First-principles data

[DFT-PBEsol] Eu-Bi compound Eu3Bi2 [R-3c] (remark: doubtful): DOS within ~0.2 eV of E_F = 2.805 states/eV per atom
[DFT-r2SCAN] TiNi3Au2 [Cmmm]: DOS within ~0.2 eV of E_F = 0.519 states/eV per atom
[BEEF-vdW] Fe-Pt-Ni compound FePtNi4 [C2/m], strained +3.6% in shear between [001] and [010]: DOS within ~0.2 eV of E_F = 0.811 states/eV per atom, spin polarisation of the electronic states near the Fermi level = -60.52 %, largest local magnetic moment (spin contribution) = 2.851 μB
[DFT (LDA)] Sc-Ru-Co compound Sc2Ru3Co [R-3m], uniaxial [0001] strain of -1%: DOS within ~0.2 eV of E_F = 0.945 states/eV per atom, largest local magnetic moment (spin contribution) = 0.093 μB, E(ε) − E(0) = 1.175 meV/atom, uniaxial normal stress (compression negative) = -2.557 GPa
[HISS] tetrataenite (FeNi): DOS within ~0.2 eV of E_F = 0.434 states/eV per atom, spin polarisation of the electronic states near the Fermi level = -53.41 %, largest local magnetic moment (spin contribution) = 3.268 μB [measured: Fe0.5Ni0.5 (alloy, Fm-3m): ordered moment 2.54 μB (single crystal, for Fe, 300 K, disordered, neutron scattering)]
[rSCAN] SnMoS2Se2 [R3m], external pressure of 3 GPa: DOS within ~0.2 eV of E_F = 0.123 states/eV per atom
[DFT (LDA)] Sc2C (discandium carbide) [P-3m1], biaxial ε_∥ = -2.25%, (0001) plane: DOS within ~0.2 eV of E_F = 0.848 states/eV per atom, average band velocity magnitude at E_F = 2.215 10⁵ m/s, average in-plane stress (tensile positive) = -6.307 GPa
[DFT-PBEsol] MgZnSiAl2 [I4mm], uniaxial [110] strain of +1%: DOS within ~0.2 eV of E_F = 0.320 states/eV per atom, E(ε) − E(0) = 0.333 meV/atom, uniaxial normal stress (compression negative) = 0.684 GPa
[DFT (LDA)] Hf-Ni-Cu-Al compound HfNiCuAl [P-3m1]: DOS within ~0.2 eV of E_F = 0.490 states/eV per atom
[DFT-PBEsol] barium palladium gallium arsenide Ba2Pd6GaAs [R-3m] (remark: doubtful: the average over energy may be far from the value at the Fermi level itself, and can even change the other way): DOS within ~0.2 eV of E_F = 0.325 states/eV per atom
[DFT-PBEsol] Sc-Ta-Nb compound ScTa6Nb2 [P-3m1], uniaxial [11-20] strain of +2%, laterally clamped: DOS within ~0.2 eV of E_F = 1.255 states/eV per atom, E(ε) − E(0) = 4.680 meV/atom, uniaxial normal stress (compression negative) = 4.447 GPa
[BEEF-vdW] titanium tantalum nickel silicide TiTa2NiSi4 [Pmm2], external pressure of 3 GPa: DOS within ~0.2 eV of E_F = 0.659 states/eV per atom
[vdW-DF-C09] calcium iridium indium oxide Ca2IrInO6 [C2/m], at the lattice parameters of Sr2IrInO6: DOS within ~0.2 eV of E_F = 0.512 states/eV per atom, spin polarisation of the electronic states near the Fermi level = -66.17 %, largest local magnetic moment (spin contribution) = 1.010 μB
[DFT-HSE06] Nb-Pt compound NbPt [P4/nmm]: DOS within ~0.2 eV of E_F = 0.408 states/eV per atom, average band velocity magnitude at E_F = 6.562 10⁵ m/s
[DFT-PBEsol] Fe-Pt-Ni compound Fe3PtNi4 [Pmmm], uniaxial [100] strain of +1%: DOS within ~0.2 eV of E_F = 0.887 states/eV per atom, spin polarisation of the electronic states near the Fermi level = -58.91 %, largest local magnetic moment (spin contribution) = 2.841 μB, E(ε) − E(0) = 0.987 meV/atom, uniaxial normal stress (compression negative) = 2.872 GPa
[MS0] Hf2Pt3Ru3 [Pmmm]: DOS within ~0.2 eV of E_F = 0.750 states/eV per atom
[BLYP] YS2 (yttrium disulfide) [P42/mnm]: DOS within ~0.2 eV of E_F = 1.332 states/eV per atom
[WC] yttrium iron carbide YFe2C6 [P6/mmm], at the lattice parameters of YFe2O6: DOS within ~0.2 eV of E_F = 0.599 states/eV per atom, spin polarisation of the electronic states near the Fermi level = -17.57 %, largest local magnetic moment (spin contribution) = 1.934 μB
[MS0] tantalum boride Ta3B4 [Immm], strained +1.5% in shear between [100] and [001]: DOS within ~0.2 eV of E_F = 0.261 states/eV per atom
[DFT (LDA)] Sn4SiC5 [R3m]: DOS within ~0.2 eV of E_F = 0.197 states/eV per atom
[DFT-PBEsol] CdSe [Fm-3m]: DOS within ~0.2 eV of E_F = 0.312 states/eV per atom, average band velocity magnitude at E_F = 4.180 10⁵ m/s
[DFT-PBEsol] Cr-Co compound CrCo [Pnma]: DOS within ~0.2 eV of E_F = 1.167 states/eV per atom
[DFT (LDA)] PbTe [Pm-3m], at 4.5 GPa: DOS within ~0.2 eV of E_F = 0.643 states/eV per atom, average band velocity magnitude at E_F = 7.723 10⁵ m/s
[WC] platinum telluride Pt3Te2 [R32]: DOS within ~0.2 eV of E_F = 0.333 states/eV per atom
[TM] indium carbide In4C3 [R-3m], uniaxial [11-20] strain of +4.5%: DOS within ~0.2 eV of E_F = 0.053 states/eV per atom
[DFT-PBEsol] Co4Ni3Ir [P2/m]: DOS within ~0.2 eV of E_F = 1.190 states/eV per atom, spin polarisation of the electronic states near the Fermi level = -54.82 %, largest local magnetic moment (spin contribution) = 1.764 μB
[DFT-PBEsol] FeGeO3 (iron metagermanate) [Cmcm]: DOS within ~0.2 eV of E_F = 0.471 states/eV per atom, spin polarisation of the electronic states near the Fermi level = -98.84 %, largest local magnetic moment (spin contribution) = 3.558 μB
[DFT-PBEsol] Yb-Ag-Au-In compound Yb2AgAuIn4 [Amm2], uniaxial [010] strain of +3% (remark: doubtful: the average over energy may be far from the value at the Fermi level itself, and can even change the other way): DOS within ~0.2 eV of E_F = 2.374 states/eV per atom
[DFT-PBEsol] AlB2-type NbB2 [P6/mmm], +1.5% shear strain between [11-20] and [0001]: DOS within ~0.2 eV of E_F = 0.339 states/eV per atom, average band velocity magnitude at E_F = 8.248 10⁵ m/s, E(ε) − E(0) = 1.564 meV/atom, shear stress component = 3.661 GPa
[HISS] Ta3MoC4 [I4/mmm]: DOS within ~0.2 eV of E_F = 0.301 states/eV per atom
[DFT-PBEsol] InBi (indium bismuthide) [P4/mmm], external pressure of 2 GPa: DOS within ~0.2 eV of E_F = 0.566 states/eV per atom
[rMS-RPBEl] Ni2Pt3GeSi4 [Amm2]: DOS within ~0.2 eV of E_F = 0.427 states/eV per atom